## Fe2Pt4Ni3 (space group C2/m, monoclinic)
BEEF-vdW results
electronic density of states near the Fermi level (within about 0.4 eV): 1.008 states/eV per atom
spin polarization P close to the Fermi level: -40.71 %
largest on-site spin moment: 2.999 μB

## Re2SSe3 (space group P-1, triclinic), P dopant on a Se site (PSe) (site 2 of 3), on 1 of 18 sublattice sites
r2SCAN+D3(BJ) results
total spin moment m_s of the cell: 1 μB
largest on-site spin moment: 0.383 μB

## (010) SrCaAuZn surface (space group Amm2, orthorhombic), film 8.6 angstroms in thickness
PBEsol results
surface energy per unit area: 0.69 J/m²

## Sc2CuSe (space group P21/m, monoclinic), Te dopant on a Se site (TeSe), on 1 of 8 sublattice sites
PBEsol results
remark: doubtful: it relaxed to a cell whose proportions differ from the given one's by over 8%
electronic density of states near the Fermi level (within about 0.4 eV): 0.724 states/eV per atom